First-principles data

According to PBEsol on HSE06 geometries, cobalt substituting for aluminum in AlN (aluminum nitride) (charge -2, spin 1, about C1 symmetry, nucleus: Al with 4 N at 1.81 to 1.94 Å, 3.01 Å from the atom with the most spin) has a quadrupole coupling eQVzz/h of ²⁷Al of -7.71 MHz and a net spin on the atom (in its Voronoi cell) of -0.004 electrons.
According to DD-PBE0 on HSE06 geometries, N on O's site next to Zr on Al's site in alpha-Al2O3 [R-3c] (charge +1, spin 1/2, about C1 symmetry, nucleus: Al with 5 O at 1.86 to 2.00 Å and 1 N at 1.91 Å, 1.91 Å from the atom with the most spin) has a quadrupole coupling eQVzz/h of ²⁷Al of -5.09 MHz and a net spin on the atom (in its Voronoi cell) of 0.001 electrons.